DFT results

We ran r2SCAN on GaAl2P2As (space group Imm2, orthorhombic) and found that its E_form is -0.64 eV per atom.
When a sheet of GaTe is calculated with HSE06+D3(BJ), the ionization energy is 5.70 eV.
When Hf4CoIr3Sb4 (space group P-43m) (-3% uniaxial strain along [111]) is calculated with mBJ, the theoretical minimum direct band gap is 1.038 eV.
We ran PBEsol on TiV2NbO8 (space group Pmmm, orthorhombic) (at 10 GPa) and found that its largest V–ligand distance in the first coordination shell is 1.943 angstrom and its volume change is -3.845 %.
When Al5As3Sb2 (space group C2) is calculated with PBE+D3, the directionally averaged hole effective mass (harmonic mean) is 0.235 m0.
When VNiSi (space group F-43m, cubic) is calculated with PBEsol, the net magnetization is 0.29 μ_B/atom.
We ran PET-OMAD-S+D3(BJ) (machine-learned potential) on GaAl6NAs6 (space group Imm2, orthorhombic) and found that its Hill-averaged shear modulus GH is 39.78 GPa, its modulus of elasticity (Hill average) is 102.7 GPa, its Hill-averaged Poisson ratio is 0.291, its theoretical Vickers hardness (Hv, empirical model) is 6.006 GPa, its speed of sound (longitudinal, polycrystalline) is 5.699 km s⁻¹ and its polycrystalline transverse sound velocity is 3.096 km s⁻¹.
We ran LDA on AlInGa6As8 (space group I-42m, tetragonal) (+1% uniaxial strain along [100]) and found that its theoretical minimum direct band gap is 0.473 eV.
When Hf3N2O3 (space group Cmcm) is calculated with PBEsol, the CBM effective mass is 0.87 m0.
When K2SeBr6 (space group Fm-3m, cubic) (-0.5% uniaxial strain along [110]) is calculated with r2SCAN, the strain energy is 0.077 meV/atom and the uniaxial stress (tension positive) is -0.113 GPa.
We ran PBEsol on rutile HfO2 (+2% uniaxial strain along [110]) and found that its theoretical minimum direct band gap is 3.817 eV. Measurements on unstrained HfO2 (phase not stated) find a smallest direct gap of 5.9 eV.
When PdNi3GeSi3 (space group Pm, monoclinic) is calculated with PET-OMat-S (machine-learned potential), the K0 is 147 GPa.
When PdPtNi6 (space group Pmm2, orthorhombic) (spins alternating (100) planes) is calculated with PBEsol, the mean density of states in a window of roughly ±0.2 eV centred on EF is 2.717 states/eV per atom, the largest single-site spin moment (m_max) is 0.308 μB and the relative energy E_rel (FM-initialized state taken as zero) is 53.07 meV per Ni atom.
We ran RPBE on CuIn4 (space group I4/mmm) (+3% uniaxial strain along [100]) and found that its theoretical band gap is 0.00 eV.
We ran PET-OMAD-S (machine-learned potential) on antiperovskite Cr3GaN (+3% uniaxial strain along [111]) and found that its volume is 10.9 A^3/atom.
When TaNbO5 (space group Pm, monoclinic) is calculated with r2SCAN, the lowest ω_opt(Γ) (< 0 if imaginary) is -190.3 1/cm.